Calculated properties

Calculations on Fe3TlTe3 in P63/m (-1% uniaxial strain along [0001]) with HSE06 yield a largest on-site spin moment of 2.769 μB.
Calculations on tetragonal C1 Si5 Sn2 in P$\bar{4}$2m with PBEsol yield a lowest optical phonon frequency at Γ (imaginary shown as negative) of 44.59 cm-1.
With rigid-ion Morse (force field), we obtain for tetragonal Ge1 O2 in I4$_1$/amd a lowest optical phonon frequency at Γ (imaginary shown as negative) of 240.2 cm-1.
Calculations on orthorhombic Fe$_5$Ni intermetallic in Cmmm (pressurized to 7.5 GPa) with PBE yield a DOS within ~0.2 eV of E$_F$ of 0.851 states/eV per atom, a spin polarization around the Fermi energy of -49.33 % and a largest on-site spin moment of 2.661 μB.
With PBEsol, we obtain for trigonal aluminum tantalum carbide AlTa$_5$C$_6$ in P$\bar{3}$m1 a DOS within ~0.4 eV of E$_F$ of 0.277 states/eV per atom.
Calculations on tetragonal B1 O4 V1 in I$\bar{4}$ (under uniaxial strain of -0.8% in the [110] direction) with PBEsol yield a CBM effective mass of 2.68 mₑ.
With PBE, we obtain for RbMnTe2 in I-4m2 (+3% biaxial strain in the (100) plane, other dimensions held) an average nearest-neighbor distance of 2.969 angstrom, a minimum first-shell distance around Te of 2.657 angstrom and a longest center-to-vertex distance in the Te coordination polyhedron of 2.668 angstrom.
With LDA, we obtain for TiFe2Co2Ni7 in P-4m2 a DOS within ~0.4 eV of E$_F$ of 0.935 states/eV per atom, a spin polarization around the Fermi energy of -32.08 % and a largest on-site spin moment of 2.670 μB.